Within r2SCAN, the (101̄0) surface of InSbSe₂ in R3̄m, #166 (d_slab = 4.8 Å) is found to have a WF of 4.62 eV.
A (100) film of TiPt8 (about 8 Å thick, with Pd for the outermost Pt) was studied in HSE06, where its WF equals 4.65 eV.